Computed values

| Compound | Space group | System | Theory | Longest distance from Te to its first shell of neighbours [Å] | Strain normal to the (001) plane [%] |
|---|---|---|---|---|---|
| PbK2SiTe4 | #12 | (001) biaxial strain, ε = +0.75% | PBE | 2.849 | -0.502 |